DFT results

WS2 (P63/mmc), 2H polytype, [2-1-10] uniaxial tension, all other stress components zero | r²SCAN+rVV10 | transverse strain along [0001] at 1% tensile strain -0.1 % | transverse strain along [0001] at 2.5% tensile strain -0.4 % | transverse strain along [0001] at 5% tensile strain -0.8 % | transverse strain along [0001] at 7.5% tensile strain -1.3 % | transverse strain along [0001] at 10% tensile strain -1.7 % | transverse strain along [0001] at 12.5% tensile strain -2.2 %
Cu (Fm-3m), ordered substitutional alloy with Mg occupying 1/16 of the Cu sites, Cu15Mg (neutral, Im-3m), loaded in tension along [110] with the transverse and shear stresses relaxed | DFT-r2SCAN | ε_trans (⊥ load, ⊥ [001]) at ε_axial = +8.1% 2.2 % | ε_trans (⊥ load, ⊥ [001]) at ε_axial = +8.8% 2.5 % | ε_trans (⊥ load, ⊥ [001]) at ε_axial = +10% 3.5 %